Simulation summary

At the RPBE level, Pd2Ni3Ir3Si8 [Cm] (remark: doubtful: it includes the strain energy of another functional's geometry) shows an energy of formation of -0.53 eV/atom.
According to DFT-PBE, YLuTa2O8 (yttrium lutetium tantalum oxide) [#3] has an energy of formation of -3.23 eV/atom.
Experimentally, As2Se3 (phase not stated) has a formation enthalpy of -24.5 kcal/mol (298 K). According to DFT (LDA), As2Se3 [#166] has an energy of formation of -0.14 eV/atom.
According to DFT-PBEsol, TaTiC2 (tantalum titanium carbide) [#123] has an energy of formation of -0.86 eV/atom.
At the vdW-DF-C09 level, LaYTa2O8 (lanthanum yttrium tantalum oxide) [#3] shows an energy of formation of -3.63 eV/atom.
In experiments on SiTi (Pnma), the formation enthalpy is -39.2 kcal/mol, or -0.85 eV/atom (orthorhombic). At the DFT (LDA) level, FeB-type SiTi [#62] (remark: doubtful: it includes the strain energy of another functional's geometry) shows an energy of formation of -0.87 eV/atom.
According to DFT-PBE, ZrWTe8 (zirconium tungsten telluride) [#89] has an energy of formation of -0.27 eV/atom.
Experiment gives TiC (Fm-3m) a formation enthalpy of -184.1 kJ/mol (298.15 K, oxygen bomb calorimetry). According to DFT-PBEsol, zinc-blende TiC [F-43m] (remark: doubtful: it includes the strain energy of another functional's geometry) has an energy of formation of -0.13 eV/atom.